- SnPbBa$_{2}$O$_{6}$ (P4/mmm): rSCAN density of states within about 0.2 eV of the Fermi level 0.185 states/eV per atom
- TiW2NbSi4 (Pmm2): PBEsol energy of formation -0.30 eV/atom
- T′-praseodymium cuprate (I4/mmm), P = 5 GPa: PBE calculated band gap 0.00 eV
- VGaS$_{2}$Se$_{2}$ (Pm), shear strain of +3.6% between the [001] and [010] directions: LDA density of states within about 0.2 eV of the Fermi level 0.518 states/eV per atom, largest spin moment on one atom 0.000 μB
- Sr2LaMn3O7 (Pmmm): r2SCAN net moment 0.99 μB/atom
- Cd$_{3}$MgTe$_{4}$ (P3m1): MACE-MPA-0 (machine-learned potential) elastic constant C44 10.06 GPa
- Ni$_{4}$GeSi$_{3}$ (Pm), ε_[100] = +0.5%, uniaxial: PBE longest distance from Ge to its first shell of neighbours 2.747 Å, mean transverse strain -0.157 %
- Mn2AuIn (P4/mmm): PBE density of states within about 0.4 eV of the Fermi level 0.564 states/eV per atom, largest spin moment on one atom 3.526 μB
- Al$_{2}$YLaO$_{6}$ (P4/mmm): PBE energy of formation -3.25 eV/atom
- WTe$_{2}$ (tungsten ditelluride), two-dimensional (2D) nanosheet: PBE work function 4.33 eV
- AlPb$_{2}$ (I4/mmm): PBE density 8.902 g/cm³, mean distance to the nearest neighbour 3.146 Å, lattice constant a 3.572 Å, lattice constant c 12.90 Å, mean distance from the Pb site to its 13 nearest neighbours 3.494 Å
- MgZnO2 (R-3m): r2SCAN energy of formation -2.25 eV/atom
- ZnMgSSe (P3m1): revPBE calculated smallest direct gap 2.018 eV
- Mo$_{4}$S$_{7}$Se (Cm), -1.6% isotropic strain within the (100) plane: r²SCAN+D3(BJ) calculated band gap 1.04 eV
- MoVS2Se2 (P3m1), -1.5% biaxial strain in the (0001) plane: PBE+D3(BJ) volume 17.7 Å³/atom
- ZnCd$_{5}$Te$_{6}$ (C2/m): PBE energy of formation -0.27 eV/atom
- SnGe$_{3}$Te$_{4}$ (C2/m), ε_[001] = +0.8%, uniaxial: PET-MAD-S 1.6 (machine-learned potential) volume 28.2 Å³/atom
- GeTi3O8 (R3m), +3.6% biaxial strain in the (0001) plane, other dimensions held: LDA (remark: doubtful) hole mass (harmonic mean over directions) 1.464 m_e
- AlGaO$_{3}$ (R3c), -3% isotropic strain within the (0001) plane: GLLB-SC mean electron mass 0.39 m_e
- paramelaconite (Cu$_{4}$O$_{3}$), -4.5% isotropic strain within the (001) plane: WC net moment 0.09 μB/atom
- ReMoS$_{2}$Se$_{2}$ (P$\bar{6}$m2), +2.4% isotropic strain within the (0001) plane: PBE+D3(BJ) volume 18.4 Å³/atom
- GeSi$_{2}$O$_{6}$ (C222), ε_[001] = +0.5%, uniaxial: GLLB-SC calculated smallest direct gap 8.190 eV
- Cu6SbSn (P4/mmm): SevenNet-l3i5 (machine-learned potential) lowest optical phonon at the zone centre (negative if imaginary) 60.52 cm⁻¹
- AlTiBi$_{2}$O$_{6}$ (P4/mmm): PBE+U density of states at the Fermi level 0.318 states/eV per atom